Calculated properties

With PBE, we obtain for ordered NiGe0.125Si0.875 [#6] (uniaxial strain ∥ [100]: +1.5%) a volume of 12.5 Å³ per atom.